Computed values

Boltzmann equation in PET-MAD, on a structure that the potential relaxed and DFT didn't, with Ge's mass set to 24.3 gives GST124 (No. 166) (temperature: 300, grain: 20, mass of: Ge, mass: 24.3) a phonon MFP at 50% κ_L accumulation at 300 K from the MLIP-based BTE with the atomic mass of one element modified of 18.2 nm and a κ_ph,avg (grain size 20 nm, T = 300 K, MLIP-BTE, mass of one species changed) of 0.84 W/m-K.